Calculated properties

antiperovskite Ca₃TlN, cadmium on the calcium site, 1 in every 24 substituted by r²SCAN+SOC (remark: doubtful) → mean density of states in a window of roughly ±0.4 eV centred on EF 0.571 states/eV per atom
CoPd₄Al₅ (space group P4/mmm) by HSE12s → magnetic moment per atom 0.17 Bohr magnetons per atom
RbScHgF6 (space group P312), O substituting for F, 16.7% O by r²SCAN+rVV10 (remark: doubtful) → calculated max. energy gap near EF 2.062 eV
RhAsS (space group Pmn21), (100) surface, 9.1 Å film by r²SCAN+SOC → surface energy per unit area 1.53 J m-2
V2CS (space group R-3m) by PBEsol+DMFT → max. long-lived d moment (PM state) 0.184 Bohr magnetons, maximum instantaneous local moment of a d shell 1.797 Bohr magnetons
Ag2ZnAlTe4 (space group I-4), Sn substituting for Al, 1 in 4 by HSE06 → mean density of states in a window of roughly ±0.4 eV centred on EF 0.426 states/eV per atom
Sb₈Te₃ (space group C2/m) by r²SCAN+D3(BJ) → cell parameter a 7.454 angstrom, cell parameter along the b axis 4.311 angstrom, unit-cell parameter c 21.65 angstrom
SrMg₅ (space group P4/mmm), neutral strontium vacancy, 54-atom simulation cell, Mg-rich chemical potentials by MS-PBEl → formation energy E_f 1.20 eV
Ni₂AgCuIn₈ (110) (space group P422), 4.6-Å-thick slab by r²SCAN+rVV10 → vacuum work function 4.35 eV
Sr₄Sn₂Sb₃P (space group Cm) by HSE06 → calculated Eg 0.30 eV
IrRh₂Al₈ (space group P1), neutral nitrogen interstitial, 33-atom supercell, elemental reference states by PBEsol → formation energy E_f -0.07 eV
Ga₂AlAs₃ (space group Cc) by MACE-MPA-0 (machine-learned potential) (remark: without LO-TO splitting) → highest optical phonon frequency at Γ 325 cm⁻¹
PtCu₆ (101̄1) (space group R3̄), 12.9-Å-thick slab by r²SCAN+SOC → mean density of states in a window of roughly ±0.2 eV centred on EF 0.345 states/eV per atom
Ta₃W₅C₃N₅ (space group Pm), neutral nitrogen vacancy (site 1 of 5), 32-atom supercell by PBEsol → mean density of states in a window of roughly ±0.4 eV centred on EF 0.466 states/eV per atom
Hf2ZrSn2S10 (space group Cm) by r²SCAN+rVV10 → calculated lowest direct bandgap 1.232 eV
Au4In2Sb (space group P21/m) by PBEsol → mean density of states in a window of roughly ±0.4 eV centred on EF 0.402 states/eV per atom
orthorhombic La₂CuO₄, nitrogen on the oxygen site (6-fold site), 1 in every 16 substituted by r²SCAN → cell parameter a 5.317 angstrom, cell parameter along the b axis 13.19 angstrom, unit-cell parameter c 5.387 angstrom, average bond length at the dopant site (2 nearest neighbors) 1.872 angstrom, change in cell volume per atom -0.872 %
Ba₂LaRh (100) (space group P4/nmm), 6.1-Å-thick slab by HSE06 → calculated Eg 0.00 eV
rock-salt ScSe (space group Fm-3m) by r²SCAN → cell parameter a 5.470 angstrom [expt.: a = 5.398 Å (NaCl type, 298 K)]
Ti2VMo5N4 (space group Pmm2), neutral N interstitial, 24-atom cell, from the pure elements by OFR2 (remark: doubtful: it includes the strain energy of another functional's geometry) → formation energy E_f -3.11 eV
GaAl₃N₃As (112̄0) (space group P3m1), 6.5-Å-thick slab by PBEsol → ionization potential 4.56 eV
Mg5AgZn2 (space group I4/mcm), Cd substituting for Zn, 12.5% Cd by PBEsol → mean density of states in a window of roughly ±0.4 eV centred on EF 0.330 states/eV per atom
L10 NiPt, molybdenum on the nickel site, 1 in every 16 substituted by r²SCAN → cell parameter a 2.708 angstrom, unit-cell parameter c 3.614 angstrom, average bond length at the dopant site (12 nearest neighbors) 2.666 angstrom, change in cell volume per atom 1.009 %
SnGe₂Si₃N₈ (space group Imm2), neutral silicon vacancy (4-fold site), 28-atom supercell by r²SCANh (remark: doubtful: the cell, or its vacuum, may be too small for this result) → calculated max. energy gap near EF 1.974 eV, calculated E_LUMO − E_HOMO 0.876 eV